DFT results

compound	symmetry	method	E$_{form}$ [eV atom⁻¹]
Hf$_{2}$Ni$_{5}$N	Pmma, No. 51	DFT (r2SCAN)	-0.65
PdCuC	P$\bar{3}$, No. 147	DFT (r2SCAN)	-0.04
FeNi$_{3}$Ge$_{4}$	Pm, No. 6	DFT (PBEsol)	-0.32
Ba$_{4}$CaScRuMoO$_{12}$	Pmmn, No. 59	r²SCAN+U+rVV10	-2.91
Ca$_{2}$Co$_{12}$P$_{7}$	P$\bar{6}$, No. 174	DFT (r2SCAN)	-0.63
NaZnAl2N3	Pmn21	DFT (r2SCAN)	-0.95
Sr$_{2}$Nb$_{2}$O$_{5}$	P2$_{1}$, No. 4	DFT (r2SCAN)	-2.82
Ga$_{2}$SiTe$_{5}$	Pmmn, No. 59	r²SCAN+rVV10	-0.24